Computed values

crystal & case & functional & remark & result \\
\hline
Pd(111) with one Pd atom 2.3 Å below the surface replaced by In & - & rev-vdW-DF2 & - & height of In above the clean surface's top atoms -2.17 Å; displacement of In from the lattice site 0.09 Å; distance from In to the nearest Pd 2.77 Å; Bader charge of In 0.86 e; largest displacement of a host atom 0.08 Å \\
In in place of one Si atom in the top plane of the Si-terminated C54-TiSi2(111) surface & axes a < b < c & rev-vdW-DF2 & the clean surface is partly reconstructed & height of In above the clean surface's top atoms 0.68 Å; displacement of In from the lattice site 0.72 Å; distance from In to the nearest Si 2.83 Å; distance from In to the nearest Ti 2.87 Å; Bader charge of In 0.04 e; largest displacement of a host atom 0.21 Å \\
In_Nb in NbSi2(10-12) (Si-terminated, site depth 0.7 Å) & optimized geometry has In off its nominal site & rev-vdW-DF2 & - & height of In above the clean surface's top atoms 0.03 Å; displacement of In from the lattice site 0.89 Å; distance from In to the nearest Si 2.84 Å; distance from In to the nearest Nb 3.11 Å; Bader charge of In 0.39 e; largest displacement of a host atom 1.12 Å \\
In in place of one W atom in the top plane of the W(100) surface & - & rev-vdW-DF2 & - & height of In above the clean surface's top atoms 0.53 Å; displacement of In from the lattice site 0.58 Å; distance from In to the nearest W 3.01 Å; Bader charge of In 0.05 e; largest displacement of a host atom 0.27 Å \\
In substituting for one Si atom at a depth of 3.2 Å in Si-terminated Mo3Si(110) & - & rev-vdW-DF2 & - & height of In above the clean surface's top atoms -3.18 Å; displacement of In from the lattice site 0.05 Å; distance from In to the nearest Mo 2.73 Å; Bader charge of In -0.15 e; largest displacement of a host atom 0.14 Å \\
one In solute atom at a substitutional site 1.9 Å under the FM Co(0001) surface & - & rev-vdW-DF2 & - & height of In above the clean surface's top atoms -1.90 Å; displacement of In from the lattice site 0.04 Å; distance from In to the nearest Co 2.55 Å; Bader charge of In 0.36 e; change in the slab's magnetic moment -3.0 μB; largest displacement of a host atom 0.21 Å \\
In replacing one Ni atom at a depth of 4.4 Å in Ni-terminated δ-Ni2Si(100) & lattice parameters b < a < c & rev-vdW-DF2 & - & height of In above the clean surface's top atoms -4.23 Å; displacement of In from the lattice site 0.17 Å; distance from In to the nearest Ni 2.57 Å; distance from In to the nearest Si 2.61 Å; Bader charge of In 0.52 e; largest displacement of a host atom 0.51 Å \\
substitutional In atom in the top layer of Rh(111) & - & rev-vdW-DF2 & - & height of In above the clean surface's top atoms 0.51 Å; displacement of In from the lattice site 0.51 Å; distance from In to the nearest Rh 2.78 Å; Bader charge of In 0.56 e; largest displacement of a host atom 0.04 Å \\
substitutional In atom in the top layer of Cu(110) & - & rev-vdW-DF2 & - & height of In above the clean surface's top atoms 0.59 Å; displacement of In from the lattice site 0.59 Å; distance from In to the nearest Cu 2.65 Å; Bader charge of In 0.30 e; largest displacement of a host atom 0.05 Å \\
single In-for-Ti substitution 1.3 Å under the Al-terminated (110) face of γ-phase TiAl & orientation given in four-atom-cell notation & rev-vdW-DF2 & - & height of In above the clean surface's top atoms -0.63 Å; displacement of In from the lattice site 0.68 Å; distance from In to the nearest Al 2.77 Å; distance from In to the nearest Ti 2.86 Å; Bader charge of In -0.87 e; largest displacement of a host atom 0.27 Å \\
one In atom replacing one Si atom 2.5 Å under the Si-terminated (112) face of MoSi2 in its tetragonal form & - & rev-vdW-DF2 & - & height of In above the clean surface's top atoms -2.38 Å; displacement of In from the lattice site 0.11 Å; distance from In to the nearest Si 2.62 Å; distance from In to the nearest Mo 2.71 Å; Bader charge of In 0.23 e; largest displacement of a host atom 0.36 Å \\